Task: estimate the r2SCAN meta-GGA result for AlCo2Hf2Pt2Zn in P-4m2.
Answer: states at Fermi level with spin-orbit coupling 0.27 per eV per atom and cohesive energy with spin-orbit coupling 5.35 eV/atom

Task: estimate the r2SCAN meta-GGA result for Hf2Na3PaSe6 in C2/m.
Answer: states at Fermi level with spin-orbit coupling 0.38 per eV per atom

Task: estimate the r2SCAN meta-GGA result for As2IrKMn in I-4m2.
Answer: states at Fermi level with spin-orbit coupling 0.31 per eV per atom

Task: estimate the r2SCAN meta-GGA result for Au2InPd5 in I4/mmm.
Answer: states at Fermi level with spin-orbit coupling 0.50 per eV per atom

Task: estimate the r2SCAN meta-GGA result for Li4Gd3Pb4 in Immm.
Answer: states at Fermi level with spin-orbit coupling 0.24 per eV per atom

Task: estimate the r2SCAN+rVV10 result for Mn2NpSe4Tl2 in C2/m.
Answer: states at Fermi level with spin-orbit coupling 0.23 per eV per atom

Task: estimate the r2SCAN meta-GGA result for CrFSb2 in I4/mmm.
Answer: states at Fermi level with spin-orbit coupling 0.21 per eV per atom

Task: estimate the r2SCAN meta-GGA result for HfN4Pu2U in P2/m.
Answer: states at Fermi level with spin-orbit coupling 0.54 per eV per atom

Task: estimate the r2SCAN meta-GGA result for Ca3TaO6 in C2/m.
Answer: states at Fermi level with spin-orbit coupling 0.14 per eV per atom and cohesive energy with spin-orbit coupling 6.11 eV/atom

Task: estimate the r2SCAN meta-GGA result for AlGeTa in Fdd2.
Answer: states at Fermi level with spin-orbit coupling 0.27 per eV per atom

Q: What does r2SCAN meta-GGA give for Co2Ir in Cmcm?
A: The states at Fermi level with spin-orbit coupling is 0.87 per eV per atom and the cohesive energy with spin-orbit coupling is 5.18 eV/atom.

Task: estimate the r2SCAN meta-GGA result for C2PbSSc4 in P-6m2.
Answer: states at Fermi level with spin-orbit coupling 0.20 per eV per atom